First-principles data

With DFT (PBEsol), we obtain for a (110)-oriented surface of Mo2AsS2 (space group P21/m) (thickness t = 11.2 Å) (remark: doubtful: the cell's symmetry or starting geometry may have kept it from a lower structure) an E_vac − E_F of 3.84 eV. Calculations on a 2D sheet of HfSTe (space group P21/m) (N = 2 layers) with DFT-LDA yield a density of electronic states g(E) within roughly 0.2 eV on either side of the Fermi level of 0.120 states/eV per atom.